## a-GaZnO (Ga:Zn = 2:1), Ga atom (neighbours O at 1.80, 1.88 and 1.99 Å; H at 1.79 Å; nearest metal Zn at 2.70 Å; 1.7 Å from the defect) at an O vacancy holding one H (charge 0; as H on metal; the missing O was bonded to 3 Ga; nearest metals Ga at 1.7 Å, Ga at 2.0 Å, Ga at 2.0 Å, Zn at 3.5 Å and Ga at 3.5 Å)
HSE06 on r²SCAN geometries results
remark: not checked against measurements; a learned potential made the glass; this method's Ga and In couplings were 30 to 70% too small in two measured radicals; the isotropic part lacks core polarization; this form is never the stable one in HSE06
⁶⁹Ga isotropic hyperfine coupling constant: 585 MHz
principal ⁶⁹Ga hyperfine coupling constant of smallest magnitude: 554 MHz
⁶⁹Ga hyperfine principal value (intermediate in magnitude): 558 MHz
principal ⁶⁹Ga hyperfine coupling constant of largest magnitude: 642 MHz